Calculated properties

Formula; Symmetry; System; Method; Remark; Result
trigonal TiSn2S3Se3; P3m1, trigonal; neutral S_Sn defect (site 1 of 2), supercell size: 36 atoms, reference: pure elements; r²SCAN+rVV10; doubtful: it includes the strain energy of another functional's geometry; E_f 2.63 eV
trigonal Ga5AlN3P3; P3m1, trigonal; C_N defect (next to 3 Al and 1 Ga), 1 out of 9; revPBE; -; calculated energy gap between occupied and unoccupied states 0.000 eV
InGa4N5; R3m; neutral In-on-Ga antisite (site 3 of 4), 30-atom cell; PBE; -; "avg. 1NN radial relaxation around the defect (+ outward, − inward) 0.154 angstrom; max. displacement of host atoms 0.186 angstrom"
cubic Zr4Co7Si6; Im-3m, cubic; W_Zr defect, 1 out of 8; r2SCAN; -; "N(E) within ~0.4 eV of E_F 0.423 states/eV per atom; near-E_F spin polarization 17.49 %; total magnetic moment per cell 3.687 μ_B; maximum local spin moment 0.671 μ_B"